Calculated properties

| Formula | Symmetry | Method | Cell volume per atom [Å³/atom] |
|---|---|---|---|
| CuAgBa2Se2F2 | P-4m2 | r2SCAN meta-GGA | 21.5 |
| MoY3B7 | Cmcm | r2SCAN meta-GGA | 12.0 |